Co₃Si₂ (space group P-6m2, No. 187) by AM05 -> E_f -0.44 eV atom⁻¹
Mo₂S₃Se, 2D form, using the Sn₂S₃Se cell parameters by PW91 (remark: doubtful) -> electronic DOS in a window of about ±0.2 eV centered on the Fermi energy 0.453 states/eV per atom
Fe₇Ge₆Hf₄ (space group Im-3m, No. 229) by PBE -> unit-cell parameter a 7.876 Å
B₂FeNi (space group P2₁/m, No. 11), +1.6% strain applied along the [001] axis by PET-OMat-S (machine-learned potential) -> mean atomic volume 8.0 Å^3/atom
O₂SeSrV (space group P4/mmm, No. 123) by LDA -> volumetric mass density 5.595 g/cm3, average nearest-neighbor distance 2.210 Å, unit-cell parameter a 3.909 Å, length of lattice vector c 4.847 Å, mean distance between the vanadium site and the 4 closest atoms 1.954 Å
Fe3CoS2Se2 (space group Pm) by PBEsol -> mean atomic volume 13.0 Å^3/atom
Ca2ZrSnO6 (space group P4/mmm) by rigid-ion Morse (force field) -> c44 70.59 GPa
BiIn₂Sb (space group P2₁/m, No. 11) by PBEsol -> mean atomic volume 28.4 Å^3/atom
Ruddlesden-Popper strontium orthotitanate (space group I4/mmm, No. 139), biaxial ε∥ = +2%, (110) plane by PW91 (remark: doubtful) -> harmonic mean of the directional hole effective masses 1.569 m_0
BiInPt₆ (space group P4/mmm, No. 123) by TPSS (remark: doubtful: it includes the strain energy of another functional's geometry) -> E_f -0.23 eV atom⁻¹
Li₂MgPb (space group Fm-3m, No. 225), using the Li₂CdPb cell parameters by PBE -> electronic DOS in a window of about ±0.2 eV centered on the Fermi energy 0.269 states/eV per atom, mean Fermi velocity ⟨vF⟩ 8.388 10⁵ m/s, polarization-averaged intraband plasma energy 5.038 eV, ρ × λ (directional average) 17.62 10⁻¹⁶ Ω m²
B₄NP₃ (space group R3m, No. 160) by GFN1-xTB (tight binding) -> G_Hill 133.0 GPa, modulus of elasticity (Hill average) 324.2 GPa, c11 353.9 GPa, c12 118.6 GPa, c13 83.47 GPa, c33 456.1 GPa